Calculated properties

non-crystalline InGaZnO4 formed by cooling at 3 kelvin per picosecond, O atom (bonded to 2 In and 1 Ga; 3.30 Å from the defect) at an O vacancy (charge 0; the missing O was bonded to 1 In, 1 Ga and 2 Zn; nearest metals In at 1.5 Å, Ga at 1.8 Å, Zn at 2.2 Å, Zn at 2.7 Å and Ga at 3.5 Å)
functional: LAK on r²SCAN geometries
remark: such values missed their lab check; a learned potential made the glass; includes a lasting rearrangement of the glass
C_Q (e²qQ/h) of ¹⁷O: 3.53 MHz

non-crystalline In–Ga–Zn oxide with [In]:[Ga]:[Zn] = 2:3:1, O atom (bonded to 3 In; 3.48 Å from the defect) at interstitial H (charge -1; as H on metal; nearest metals Ga at 1.6 Å, In at 2.2 Å, Ga at 3.0 Å, Zn at 3.0 Å and Ga at 3.3 Å)
functional: LAK on r²SCAN geometries
remark: such values missed their lab check; a learned potential made the glass; usually not the lowest form at this charge; includes a lasting rearrangement of the glass; the sign means little, as η is near 1
C_Q (e²qQ/h) of ¹⁷O: 3.93 MHz

a-InZnO (In:Zn = 1:2), O atom (bonded to 2 In and 2 Zn; 3.54 Å from the defect) at an O vacancy holding one H (charge -1; as H on metal; the missing O was bonded to 1 In and 3 Zn; nearest metals In at 1.9 Å, Zn at 1.9 Å, Zn at 2.3 Å, Zn at 2.4 Å and Zn at 3.6 Å)
functional: LAK on r²SCAN geometries
remark: such values missed their lab check; a learned potential made the glass; it may ionize in a larger cell; metals trap two of the electrons, and in HSE06 such forms are almost never as stable as charge +1
C_Q (e²qQ/h) of ¹⁷O: -1.49 MHz

non-crystalline In–Ga–Zn oxide with [In]:[Ga]:[Zn] = 3:1:1, O atom (bonded to 2 In and 1 Ga; to 3 In without the defect; 3.32 Å from the defect) at interstitial H (charge -1; as a hydroxyl; nearest metals Ga at 2.3 Å, In at 2.5 Å, In at 2.5 Å, In at 2.8 Å and Ga at 2.9 Å)
functional: LAK on r²SCAN geometries
remark: such values missed their lab check; a learned potential made the glass; it may ionize in a larger cell; metals trap two of the electrons, and in HSE06 such forms are almost never as stable as charge +1; includes a lasting rearrangement of the glass; the sign means little, as η is near 1
C_Q (e²qQ/h) of ¹⁷O: 1.42 MHz

non-crystalline In–Ga–Zn oxide with [In]:[Ga]:[Zn] = 1:2:1, O atom (bonded to 1 Ga and 2 Zn at 1.84 to 1.97 Å), defect-free, quenched sample 2
functional: LAK on r²SCAN geometries
remark: such values missed their lab check; a learned potential made the glass
C_Q (e²qQ/h) of ¹⁷O: 4.88 MHz

non-crystalline In–Ga–Zn oxide with [In]:[Ga]:[Zn] = 2:1:2, O atom (bonded to 1 In, 1 Ga and 2 Zn; 2.94 Å from the defect) at an O vacancy holding one H (charge +1; as H on metal; the missing O was bonded to 1 In and 2 Ga; nearest metals Ga at 2.1 Å, Ga at 2.4 Å, In at 2.7 Å, Zn at 3.2 Å and Zn at 3.2 Å)
functional: r²SCAN
remark: such values missed their lab check; a learned potential made the glass
C_Q (e²qQ/h) of ¹⁷O: 3.47 MHz
asymmetry parameter of the nuclear quadrupole interaction: 0.75

amorphous In2O3, O atom (bonded to 4 In at 2.10 to 2.27 Å), defect-free, quenched sample 2
functional: r²SCAN
remark: such values missed their lab check; a learned potential made the glass
C_Q (e²qQ/h) of ¹⁷O: 1.56 MHz
asymmetry parameter of the nuclear quadrupole interaction: 0.85

a-GaZnO (Ga:Zn = 1:1), O atom (bonded to 1 Ga and 2 Zn; 2.48 Å from the defect) at interstitial H (charge +1; as a hydroxyl; nearest metals Zn at 2.3 Å, Zn at 2.4 Å, Zn at 2.5 Å, Zn at 2.8 Å and Zn at 3.2 Å)
functional: LAK on r²SCAN geometries
remark: such values missed their lab check; a learned potential made the glass
C_Q (e²qQ/h) of ¹⁷O: 3.92 MHz

amorphous In-Ga-Zn oxide (In:Ga:Zn = 3:2:1), O atom (bonded to 2 Ga and 2 Zn at 1.83 to 2.16 Å), defect-free, quenched sample 1
functional: r²SCAN with semicore states
remark: such values missed their lab check; a learned potential made the glass
C_Q (e²qQ/h) of ¹⁷O: -3.13 MHz

a-InGaO (In:Ga = 2:1), O atom (bonded to 3 In and 1 Ga; 3.86 Å from the defect) (the lower in coupling of 2 such) at interstitial H (charge -1; as a hydroxyl; nearest metals Ga at 2.3 Å, In at 2.6 Å, Ga at 2.7 Å, In at 3.0 Å and Ga at 3.5 Å)
functional: HSE06 on r²SCAN geometries
remark: such values missed their lab check; a learned potential made the glass; it may ionize in a larger cell; metals trap two of the electrons, and in HSE06 such forms are almost never as stable as charge +1; includes a lasting rearrangement of the glass
C_Q (e²qQ/h) of ¹⁷O: -2.21 MHz

non-crystalline In–Ga–Zn oxide with [In]:[Ga]:[Zn] = 1:3:2, O atom (bonded to 2 Ga and 2 Zn; 2.48 Å from the defect) (the lower in coupling of 2 such) at an O vacancy holding two H (charge 0; as two H on metals; the missing O was bonded to 1 Ga and 3 Zn; nearest metals Ga at 1.8 Å, Zn at 2.0 Å, Zn at 2.2 Å, Zn at 2.2 Å and Ga at 3.0 Å)
functional: LAK on r²SCAN geometries
remark: such values missed their lab check; a learned potential made the glass
C_Q (e²qQ/h) of ¹⁷O: -3.55 MHz

non-crystalline In–Ga–Zn oxide with [In]:[Ga]:[Zn] = 2:1:1, O atom (bonded to 1 In, 1 Ga and 1 Zn; 3.63 Å from the defect) at an O vacancy (charge 0; the missing O was bonded to 2 In and 2 Zn; nearest metals Zn at 1.6 Å, Zn at 1.9 Å, In at 2.1 Å, In at 2.5 Å and Ga at 3.4 Å)
functional: HSE06 on r²SCAN geometries
remark: such values missed their lab check; a learned potential made the glass
C_Q (e²qQ/h) of ¹⁷O: 4.66 MHz

amorphous In-Ga-Zn oxide (In:Ga:Zn = 4:2:3), O atom (bonded to 3 In and 1 Zn; 3.27 Å from the defect) at an O vacancy (charge +2; the missing O was bonded to 4 In; nearest metals In at 2.3 Å, In at 2.3 Å, In at 2.6 Å, In at 2.6 Å and In at 3.3 Å)
functional: r²SCAN
remark: such values missed their lab check; a learned potential made the glass
C_Q (e²qQ/h) of ¹⁷O: -2.76 MHz
asymmetry parameter of the nuclear quadrupole interaction: 0.87

amorphous In-Ga-Zn oxide (In:Ga:Zn = 1:1:4), O atom (neighbours Ga at 1.92 Å (which has 4 O), Zn at 1.94 Å (4 O), Zn at 1.99 Å (4 O), Zn at 2.06 Å (4 O); 2.96 Å from the defect) at interstitial H (charge -1; as H on metal; nearest metals Zn at 1.7 Å, In at 2.0 Å, Zn at 2.4 Å, Zn at 3.1 Å and Ga at 3.3 Å)
functional: HSE06 on r²SCAN geometries
remark: such values missed their lab check; a learned potential made the glass; usually not the lowest form at this charge
C_Q (e²qQ/h) of ¹⁷O: 0.96 MHz
asymmetry parameter of the nuclear quadrupole interaction: 0.81

amorphous Ga2O3, O atom (bonded to 3 Ga; 3.29 Å from the defect) at interstitial H (charge -1; as H on metal; nearest metals Ga at 1.5 Å, Ga at 3.0 Å, Ga at 3.1 Å, Ga at 3.1 Å and Ga at 3.2 Å)
functional: HSE06 on r²SCAN geometries
remark: such values missed their lab check; a learned potential made the glass; usually not the lowest form at this charge
C_Q (e²qQ/h) of ¹⁷O: 5.99 MHz

amorphous In-Ga-Zn oxide (In:Ga:Zn = 5:1:6), O atom (bonded to 2 In and 2 Zn; 3.82 Å from the defect) at an O vacancy holding one H (charge +1; as H on metal; the missing O was bonded to 1 In, 1 Ga and 1 Zn; nearest metals Ga at 1.8 Å, In at 2.0 Å, Zn at 2.8 Å, In at 3.4 Å and Zn at 3.7 Å)
functional: HSE06 on r²SCAN geometries
remark: such values missed their lab check; a learned potential made the glass
C_Q (e²qQ/h) of ¹⁷O: 5.20 MHz

a-InGaO (In:Ga = 1:1), O atom (bonded to 3 In and 1 Ga; 3.36 Å from the defect) at an O vacancy (charge +2; the missing O was bonded to 2 In and 1 Ga; nearest metals In at 2.2 Å, In at 2.2 Å, Ga at 2.3 Å, Ga at 3.5 Å and Ga at 3.5 Å)
functional: HSE06 on r²SCAN geometries
remark: such values missed their lab check; a learned potential made the glass
C_Q (e²qQ/h) of ¹⁷O: 3.16 MHz

amorphous In-Ga-Zn oxide (In:Ga:Zn = 3:1:2), O atom (bonded to 1 In, 1 Ga and 1 Zn; 3.04 Å from the defect) at an O vacancy (charge 0; the missing O was bonded to 2 In, 1 Ga and 1 Zn; nearest metals In at 1.5 Å, In at 1.7 Å, Ga at 2.3 Å, Zn at 2.9 Å and Ga at 3.4 Å)
functional: r²SCAN
remark: such values missed their lab check; a learned potential made the glass; includes a lasting rearrangement of the glass
C_Q (e²qQ/h) of ¹⁷O: 4.91 MHz
asymmetry parameter of the nuclear quadrupole interaction: 0.24

a-InGaO (In:Ga = 1:2), O atom (bonded to 3 Ga; 2.29 Å from the defect) at an O vacancy holding two H (charge +2; as one H on metal and a hydroxyl; the missing O was bonded to 4 Ga; nearest metals Ga at 1.8 Å, Ga at 2.0 Å, Ga at 2.2 Å, Ga at 2.2 Å and Ga at 3.3 Å)
functional: r²SCAN
remark: such values missed their lab check; a learned potential made the glass
C_Q (e²qQ/h) of ¹⁷O: 5.18 MHz
asymmetry parameter of the nuclear quadrupole interaction: 0.21

non-crystalline In–Ga–Zn oxide with [In]:[Ga]:[Zn] = 1:1:2, O atom (bonded to 1 In, 1 Ga and 1 Zn at 1.83 to 2.13 Å), defect-free, quenched sample 5
functional: HSE06 on r²SCAN geometries
remark: such values missed their lab check; a learned potential made the glass
C_Q (e²qQ/h) of ¹⁷O: 5.61 MHz

a-GaZnO (Ga:Zn = 1:5), O atom (bonded to 2 Ga and 1 Zn at 1.84 to 1.93 Å), defect-free, quenched sample 2
functional: r²SCAN with semicore states
remark: such values missed their lab check; a learned potential made the glass
C_Q (e²qQ/h) of ¹⁷O: 5.34 MHz

a-GaZnO (Ga:Zn = 2:1), O atom (bonded to 2 Ga and 1 Zn; 3.42 Å from the defect) at interstitial H (charge -1; as H on metal; nearest metals Ga at 1.7 Å, Ga at 1.8 Å, Ga at 3.2 Å, Ga at 3.3 Å and Ga at 3.6 Å)
functional: r²SCAN
remark: such values missed their lab check; a learned potential made the glass; usually not the lowest form at this charge; includes a lasting rearrangement of the glass
C_Q (e²qQ/h) of ¹⁷O: 4.15 MHz
asymmetry parameter of the nuclear quadrupole interaction: 0.09

a-InGaO (In:Ga = 3:1), O atom (bonded to 4 In; to 3 In without the defect; 3.98 Å from the defect) at an O vacancy (charge +2; the missing O was bonded to 4 In; nearest metals In at 2.0 Å, In at 2.2 Å, In at 2.3 Å, In at 3.0 Å and Ga at 3.2 Å)
functional: HSE06 on r²SCAN geometries
remark: such values missed their lab check; a learned potential made the glass
C_Q (e²qQ/h) of ¹⁷O: 3.82 MHz

a-InZnO (In:Zn = 1:1), O atom (bonded to 3 In and 1 Zn; 3.92 Å from the defect) at an O vacancy holding one H (charge +1; as H on metal; the missing O was bonded to 1 In and 3 Zn; nearest metals Zn at 1.9 Å, Zn at 2.0 Å, Zn at 2.2 Å, In at 2.4 Å and Zn at 3.0 Å)
functional: LAK on r²SCAN geometries
remark: such values missed their lab check; a learned potential made the glass
C_Q (e²qQ/h) of ¹⁷O: 2.01 MHz

non-crystalline In–Ga–Zn oxide with [In]:[Ga]:[Zn] = 5:1:3, O atom (bonded to 3 In and 1 Zn; 3.02 Å from the defect) at interstitial H (charge -1; as a hydroxyl; nearest metals Zn at 2.4 Å, In at 2.6 Å, In at 2.7 Å, In at 2.7 Å and In at 2.8 Å)
functional: HSE06 on r²SCAN geometries
remark: such values missed their lab check; a learned potential made the glass; it may ionize in a larger cell; metals trap two of the electrons, and in HSE06 such forms are almost never as stable as charge +1
C_Q (e²qQ/h) of ¹⁷O: 1.62 MHz